First-principles data

r2SCAN predicts that Cu4Ni2SiGeO10 (Cm) (+0.75% uniaxial strain along [001]) has a largest Ni–ligand distance in the first coordination shell of 2.170 angstrom and an average lateral strain of -0.266 %.
r2SCAN gives NiCo₆Ti₅ (Immm) (at p = 1.5 GPa) a largest Ni–ligand distance in the first coordination shell of 2.647 angstrom and a relative change in volume ΔV/V0 of -0.731 %.
r2SCAN predicts that Ni₃Ti₂ (Cmcm) has a largest Ni–ligand distance in the first coordination shell of 2.816 angstrom.
PBEsol predicts that Ni₂Mn (P2₁/m) (uniaxial strain ε = +1.5% along [100]) has a largest Ni–ligand distance in the first coordination shell of 2.518 angstrom and an average lateral strain of -0.407 %.